Rh2CoNi2Al5 (C2/m) by GGA-PBEsol → formation energy -0.80 eV/atom
SiGeAs2O (P21) by PBE+D3 → hole mass (harmonic mean over directions) 0.439 m_e, energy of mixing from Si2As2O and Ge2As2O in the Cmc21 structure -10.31 meV/atom